DFT results

the aqueous oxidation of the In-As bond of In(OH)2(H2O)-AsH2 (a cluster model of InAs) by H2O2 (no further explicit waters, etchant at 1 mol/L, multistep oxidation) was studied in ωB97M-V/SMD//B3LYP-D4 (remark: this method missed its lab check; B3LYP-D4 and ωB97M-V disagree, so the saddle may be misplaced; probably too high, as this functional overestimates saddles with a long O-O bond; the metal has fewer neighbors than in many solids, so may react far more easily than its film; the metal may hold too few waters; ωB97M-V's barriers on metals are below measured ones), where its ΔG‡ at 25 °C (maximum rise in G from the reactants or any prior minimum) equals 127.8 kJ/mol and its log10 of the pseudo-first-order Eyring rate constant per bond in s⁻¹ at 25 °C and 1 mol/L etchant equals -9.6.

Within PBE0-D3(BJ)/SMD//B3LYP-D4, the aqueous cleavage of the Si-H bond of Si(CH3)3-H (a cluster model of hydrogen-rich SiC or SiCO) by HF (microsolvated by 3 additional H2O, c(etchant) = 1 mol/L, direct path without an adduct) (remark: this method missed its lab check) is found to have a ΔG‡ at 25 °C (maximum rise in G from the reactants or any prior minimum) of 128.3 kJ/mol and a log10 of the pseudo-first-order Eyring rate constant per bond in s⁻¹ at 25 °C and 1 mol/L etchant of -9.7.

Si–O bond cleavage in Si(OSiH₃)₂(OH)-OH (SiO₂ cluster model) by HF₂⁻ and NH₄⁺ in aqueous solution (extra explicit H2O: 3, etchant: 1 mol/L, preassociated, mechanism: associative) was studied in r2SCAN-D4/SMD//B3LYP-D4 (remark: this method missed its lab check), where its ΔG‡ at 25 °C (maximum rise in G from the reactants or any prior minimum) equals 46.9 kJ/mol and its log10(k_Eyring/s⁻¹) per bond at 25 °C with 1 mol/L pre-associated etchant equals 4.6.

Within ωB97M-V/C-PCM//B3LYP-D4, the wet-chemical oxidation of the Si-H bond in a Si(SiH₃)₃-H cluster representing silicon by aqueous HO₂⁻ (6 additional explicit waters, etchant concentration 1 mol L⁻¹, via a stepwise oxidation mechanism, not the lowest route located) (remark: this method missed its lab check; probably too high, as this functional overestimates saddles with a long O-O bond) is found to have a ΔG‡ at 25 °C (maximum rise in G from the reactants or any prior minimum) of 96.7 kJ/mol.

Si–Br bond scission via acid hydrolysis with H₃O⁺(aq) in the post-halogen-etch silicon model cluster Si(SiH₃)₃–Br (no further explicit waters, etchant at 1 mol/L, direct path with no adduct) was studied in ωB97M-V/C-PCM//B3LYP-D4 (remark: this method missed its lab check; with so few waters the barrier may be far off), where its ΔG‡ at 25 °C (maximum rise in G from the reactants or any prior minimum) equals 187.9 kJ/mol and its log10 of the pseudo-first-order Eyring rate constant per bond in s⁻¹ at 25 °C and 1 mol/L etchant equals -20.1.

Y–O bond cleavage in YF₂(H₂O)-OY(OH)₂(H₂O) (a cluster model of Y₂O₃) by H₃PO₄ in aqueous solution (explicit solvation by 3 further H2O, 1 mol dm⁻³ etchant, mechanism in which the metal first coordinates the new ligand) was studied in ωB97M-V/SMD//B3LYP-D4 (remark: this method missed its lab check; rough, as its top isn't a saddle; the metal has fewer neighbors than in many solids, so may react far more easily than its film; the metal may hold too few waters; ωB97M-V's barriers on metals are below measured ones; forms with a further bridge, which can be much lower, were left out), where its ΔG‡ at 25 °C (maximum rise in G from the reactants or any prior minimum) equals 42.0 kJ/mol and its log10 of the pseudo-first-order Eyring rate constant per bond in s⁻¹ at 25 °C and 1 mol/L etchant equals 5.4.

HF₂⁻-mediated Sn–O bond scission in the SnO₂ model cluster Sn(OH)₃-OSn(OH)₃ in water (6 addl. explicit H2O, 1 M etchant, alt. path (not lowest found), ligand association at the metal first) was studied in LC-ωPBE-D3(BJ)/SMD//B3LYP-D4 (remark: this method missed its lab check; the metal has fewer neighbors than in many solids, so may react far more easily than its film; the metal may hold too few waters; ωB97M-V's barriers on metals are below measured ones; forms with a further bridge, which can be much lower, were left out), where its ΔG‡ at 25 °C (maximum rise in G from the reactants or any prior minimum) equals 64.4 kJ/mol.

aqueous OH⁻ attack on the Si-H bond of Si(SiH₃)₂(OH)-H, a cluster model of silicon, in the presence of N(CH₃)₄⁺ (microsolvated by 3 additional H2O, c(preassociated etchant) = 1 mol/L, competing associative path, not the lowest path found) was studied in LC-ωPBE-D3(BJ)/SMD//B3LYP-D4 (remark: this method missed its lab check), where its ΔG‡ at 25 °C (maximum rise in G from the reactants or any prior minimum) equals 64.6 kJ/mol.

aqueous Si–N bond breaking in Si(NH₂)₃–N(SiH₃)₂ (model cluster for silicon nitride) by H₂O₂ without breaking H₂O₂'s O–O bond (3 extra explicit H2O, [etchant] = 1 M, associative pathway) was studied in r2SCAN-D4/SMD//B3LYP-D4 (remark: this method missed its lab check; probably overstates the barrier, as another protonated group would leave first; rough, as its top isn't a saddle; ωB97M-V's Si-N barriers are far below those from measured etch rates), where its overall free-energy barrier ΔG‡ (25 °C, largest climb from the reactants or any earlier minimum, even an off-pathway one) equals 76.0 kJ/mol and its log10 of the pseudo-first-order Eyring rate constant per bond in s⁻¹ at 25 °C and 1 mol/L etchant equals -0.5.

Within r2SCAN-D4/SMD//B3LYP-D4, HF₂⁻-mediated Si–O bond scission in the SiO₂ model cluster SiF₃-OSi(OH)₃ in water (4 extra explicit H2O, [etchant] = 1 M, associative pathway) (remark: this method missed its lab check) is found to have a ΔG‡ at 25 °C (maximum rise in G from the reactants or any prior minimum) of 21.7 kJ/mol and a log10 of the pseudo-first-order Eyring rate constant per bond in s⁻¹ at 25 °C and 1 mol/L etchant of 9.0.

Within LC-ωPBE-D3(BJ)/SMD//B3LYP-D4, Si–N bond cleavage by aqueous HF₂⁻ in the silicon nitride cluster model Si(NH₂)₂(OH)-NHSiH₃ (etchant 1 mol dm⁻³, 1 additional explicit solvent water, associative mechanism) (remark: this method missed its lab check; probably overstates the barrier, as another protonated group would leave first; with so few waters the barrier may be far off; ωB97M-V's Si-N barriers are far below those from measured etch rates) is found to have a ΔG‡ at 25 °C (maximum rise in G from the reactants or any prior minimum) of 66.0 kJ/mol and a log10 of the pseudo-first-order Eyring rate constant per bond in s⁻¹ at 25 °C and 1 mol/L etchant of 1.2.

Within r2SCAN-D4/SMD//B3LYP-D4, H₂SO₄-assisted hydrolysis of the Si–N bond in the silicon nitride cluster model SiF₃-NHSiH₃ in aqueous solution (extra explicit H2O: 3, etchant: 1 mol/L, preassociated, mechanism: associative) (remark: this method missed its lab check; rough, as its top isn't a saddle; ωB97M-V's Si-N barriers are far below those from measured etch rates) is found to have an overall free-energy barrier ΔG‡ (25 °C, largest climb from the reactants or any earlier minimum, even an off-pathway one) of 42.7 kJ/mol.

Within ωB97M-V/C-PCM//B3LYP-D4, the aqueous cleavage of the Si-N bond of Si(OSiH3)2(NH2)-NHSiH3 (a cluster model of silicon oxynitride) by H2F3⁻ (3 further explicit waters, etchant at 1 mol/L, associative path) (remark: this method missed its lab check; probably overstates the barrier, as another protonated group would leave first; ωB97M-V's Si-N barriers are far below those from measured etch rates) is found to have a ΔG‡ at 25 °C (maximum rise in G from the reactants or any prior minimum) of 62.7 kJ/mol and a log10 of the pseudo-first-order Eyring rate constant per bond in s⁻¹ at 25 °C and 1 mol/L etchant of 1.8.

Si–O bond cleavage in Si(OH)₃-OH by H₃PO₄ with H₃O⁺ in aqueous solution (extra explicit H2O: 3, etchant: 1 mol/L, preassociated, mechanism: associative) was studied in LC-ωPBE-D3(BJ)/SMD//B3LYP-D4 (remark: this method missed its lab check), where its ΔG‡ at 25 °C (maximum rise in G from the reactants or any prior minimum) equals 58.3 kJ/mol and its log10(k_Eyring/s⁻¹) per bond at 25 °C with 1 mol/L pre-associated etchant equals 2.6.

Si–N bond cleavage by F⁻ in the silicon nitride cluster model Si(OH)₃-NHSi(NH₂)₃ in aqueous solution (3 extra explicit H2O, [etchant] = 1 M, associative pathway) was studied in LC-ωPBE-D3(BJ)/SMD//B3LYP-D4 (remark: this method missed its lab check; ωB97M-V's Si-N barriers are far below those from measured etch rates), where its ΔG‡ at 25 °C (maximum rise in G from the reactants or any prior minimum) equals 75.2 kJ/mol and its log10 of the pseudo-first-order Eyring rate constant per bond in s⁻¹ at 25 °C and 1 mol/L etchant equals -0.4.

the aqueous cleavage of the Y-O bond of Y(OH)2(H2O)-OSi(OH)3 (a cluster model of a silicate of Y) by HF2⁻ (3 further explicit waters, etchant at 1 mol/L, a path on which the metal first binds the new group) was studied in LC-ωPBE-D3(BJ)/SMD//B3LYP-D4 (remark: this method missed its lab check; the metal has fewer neighbors than in many solids, so may react far more easily than its film; the metal may hold too few waters; ωB97M-V's barriers on metals are below measured ones; forms with a further bridge, which can be much lower, were left out), where its ΔG‡ at 25 °C (maximum rise in G from the reactants or any prior minimum) equals 32.3 kJ/mol and its log10 of the pseudo-first-order Eyring rate constant per bond in s⁻¹ at 25 °C and 1 mol/L etchant equals 7.1.